Simulation summary

ScCo3B2 (P6/mmm) (ISPIN = 1) was studied in DFT (r2SCAN), where its incompressibility equals 239 GPa.
Within DFT (r2SCAN), VWN2 (P63/mmc) is found to have an incompressibility of 293 GPa.
Within DFT (r2SCAN), CsPtAg (P63/mmc) is found to have an incompressibility of 35 GPa.
Within r²SCAN+rVV10, CuCrO4 (Cmcm) is found to have an incompressibility of 88 GPa.
Within DFT (r2SCAN), florenskyite (TiFeP) is found to have an incompressibility of 188 GPa.
Pb3La2Cl12 (P-3) (no spin) was studied in r²SCAN+rVV10, where its incompressibility equals 43 GPa.
VMoC2 (P63/mmc) was studied in DFT (r2SCAN), where its incompressibility equals 330 GPa.
Within DFT (r2SCAN), CoB (Cmcm) is found to have an incompressibility of 318 GPa.